Simulation summary

1T-hafnium(IV) sulfide, titanium dopant on a hafnium site
functional: hybrid DFT (HSE06)
distance from the Ti atom to its nearest neighbour, S (charge 0): 2.44 Å
displacement of the Ti atom from the lattice site (charge 0): 0.01 Å
distance from the Ti atom to its nearest neighbour, S (charge -1): 2.49 Å
displacement of the Ti atom from the lattice site (charge -1): 0.00 Å